{"formula": "AlBIn2Sb4", "sg": "Cm", "case": "(010) surface plane, 6.4 Å thick film", "xc": "r²SCAN", "work function [eV]": 4.87}
{"formula": "Al2PSb", "sg": "Pmc21", "case": "(110) surface, 10.6 Å film", "xc": "r²SCAN", "ionization potential [eV]": 5.46}
{"formula": "TiV3", "sg": "Fm-3m", "case": "point defect Vac_Ti⁰, supercell of 32 atoms", "xc": "HSE03", "density of states within about 0.4 eV of the Fermi level [states/eV per atom]": 1.315}
{"formula": "Ba2PdTe", "sg": "Imma", "xc": "r²SCAN", "energy of formation [eV per atom]": -1.23}
{"formula": "Pt2ScZn3", "sg": "P6/mmm", "case": "point defect V_Sc⁰, 36-atom host supercell, chemical potentials taken from the elemental phases", "xc": "PBEsol", "defect formation energy [eV]": 4.22}
{"formula": "Ni4Si4Zr3", "sg": "Immm", "case": "point defect Si_i⁰, 33-atom host supercell, chemical potentials taken from the elemental phases", "xc": "HSE06", "remark": "doubtful: it includes the strain energy of another functional's geometry", "defect formation energy [eV]": 2.04}
{"formula": "AuCuZr", "sg": "P-6m2", "case": "point defect Li_Cu, 1/12 substitution", "xc": "SOGGA11", "density of states within about 0.4 eV of the Fermi level [states/eV per atom]": 0.634}
{"formula": "AlCu2Ta", "sg": "P4mm", "case": "(110) surface plane, 4.0 Å thick film", "xc": "r²SCAN", "mean distance to the nearest neighbour [Å]": 2.503, "distance between the film's outermost nuclei [Å]": 2.360, "shortest distance between two atoms [Å]": 2.456}